DFT results

Q: What does MACE-MPA-0 (machine-learned potential) give for AuPt (R-3m) (remark: without LO-TO splitting)?
A: The highest Γ-point phonon frequency is 151 cm⁻¹.

Q: What does PBEsol give for Sr2PI (R-3m) (remark: without LO-TO splitting)?
A: The highest Γ-point phonon frequency is 224 cm⁻¹.